ordered Ta$_{0.25}$Nb$_{0.75}$N (C2, No. 5) | rSCAN | mixing enthalpy with respect to I41md NbN and I41md TaN -2.033 meV per atom